First-principles data

crystal, symmetry, theory, result
SrCu₅Ge₂, Immm, r2SCAN, interband ε2 (3 eV) 6.9; interband ε2 (5 eV) 7.3
Ca3Cu4Ga2, C2/m, r2SCAN, interband ε2 (3 eV) 4.4; interband ε2 (5 eV) 5.4
Sc₅PdAu₄, P4/mmm, r2SCAN, interband ε2 (3 eV) 6.7; interband ε2 (5 eV) 8.9
Ca2Cu2Zn15, R-3m, r2SCAN, interband ε2 (0.5 eV) 141; interband ε2 (0.75 eV) 73; interband ε2 (1 eV) 51; interband ε2 (1.25 eV) 32; interband ε2 (1.5 eV) 26; interband ε2 (2 eV) 18
Sb₂Se, P2/m, r²SCAN+rVV10, interband ε2 (0.5 eV) 121; interband ε2 (0.75 eV) 80; interband ε2 (1 eV) 54; interband ε2 (1.25 eV) 48; interband ε2 (1.5 eV) 35; interband ε2 (2 eV) 18
FeIrGa, P-62m, r2SCAN, interband ε2 (3 eV) 16; interband ε2 (5 eV) 7.8
Ba2YIrO6, Fm-3m, r2SCAN, interband ε2 (3 eV) 2.1; interband ε2 (5 eV) 0.30
MgSc₃Zr₂N₆, C2/m, r2SCAN, interband ε2 (0.5 eV) 1.9; interband ε2 (0.75 eV) 2.5; interband ε2 (1 eV) 0.97; interband ε2 (1.25 eV) 0.23; interband ε2 (1.5 eV) 0.18; interband ε2 (2 eV) 0.22
Ba₉Pb₃N₂, P3̄m1, r2SCAN, interband ε2 (3 eV) 12; interband ε2 (5 eV) 4.0
Sr₃Pd₄Ge₄, I4̄3m, r2SCAN, interband ε2 (3 eV) 8.2; interband ε2 (5 eV) 6.3
Mg₂PtAl₆, P3̄m1, r2SCAN, interband ε2 (0.5 eV) 97; interband ε2 (0.75 eV) 54; interband ε2 (1 eV) 52; interband ε2 (1.25 eV) 41; interband ε2 (1.5 eV) 37; interband ε2 (2 eV) 31
Ca₃Ag₇Al₂, R3̄m, r2SCAN, interband ε2 (0.5 eV) 149; interband ε2 (0.75 eV) 58; interband ε2 (1 eV) 33; interband ε2 (1.25 eV) 21; interband ε2 (1.5 eV) 15; interband ε2 (2 eV) 9.3
SrMgAg4In2, R-3m, r2SCAN, interband ε2 (0.5 eV) 78; interband ε2 (0.75 eV) 37; interband ε2 (1 eV) 23; interband ε2 (1.25 eV) 22; interband ε2 (1.5 eV) 17; interband ε2 (2 eV) 11
Cs₂YZn₃F₁₂, R3̄m, r2SCAN, interband ε2 (0.5 eV) 11; interband ε2 (0.75 eV) 1.4; interband ε2 (1 eV) 0.26; interband ε2 (1.25 eV) 0.18; interband ε2 (1.5 eV) 0.18; interband ε2 (2 eV) 0.43
TiMn₂Co, F4̄3m, r2SCAN, interband ε2 (0.5 eV) 16; interband ε2 (0.75 eV) 40; interband ε2 (1 eV) 44; interband ε2 (1.25 eV) 39; interband ε2 (1.5 eV) 34; interband ε2 (2 eV) 28
SrAuSbSe3, P21/m, r²SCAN+rVV10, interband ε2 (3 eV) 12; interband ε2 (5 eV) 7.1
TiFeAl, Cmcm, r2SCAN, interband ε2 (0.5 eV) 46; interband ε2 (0.75 eV) 34; interband ε2 (1 eV) 31; interband ε2 (1.25 eV) 28; interband ε2 (1.5 eV) 24; interband ε2 (2 eV) 19
Hf₃Ti₇Ga₃Sb₃, P6̄2m, r2SCAN, interband ε2 (3 eV) 11; interband ε2 (5 eV) 11
Ta₆CrAl, Pm3̄, r2SCAN, interband ε2 (0.5 eV) 81; interband ε2 (0.75 eV) 60; interband ε2 (1 eV) 49; interband ε2 (1.25 eV) 49; interband ε2 (1.5 eV) 47; interband ε2 (2 eV) 31
Sc₄Pd₂AuIn, R3̄m, r2SCAN, interband ε2 (3 eV) 7.5; interband ε2 (5 eV) 11
Y₂Rh₁₂P₇, P3̄, r2SCAN, interband ε2 (0.5 eV) 43; interband ε2 (0.75 eV) 31; interband ε2 (1 eV) 27; interband ε2 (1.25 eV) 23; interband ε2 (1.5 eV) 21; interband ε2 (2 eV) 21
ScMg₄Rh₅, P4/mmm, r2SCAN, interband ε2 (0.5 eV) 52; interband ε2 (0.75 eV) 30; interband ε2 (1 eV) 17; interband ε2 (1.25 eV) 9.9; interband ε2 (1.5 eV) 10; interband ε2 (2 eV) 13
VMnRuGa, P4mm, r2SCAN, interband ε2 (0.5 eV) 26; interband ε2 (0.75 eV) 29; interband ε2 (1 eV) 17; interband ε2 (1.25 eV) 14; interband ε2 (1.5 eV) 28; interband ε2 (2 eV) 31
Cu₃Ag, C2/m, r2SCAN, interband ε2 (3 eV) 6.0; interband ε2 (5 eV) 5.1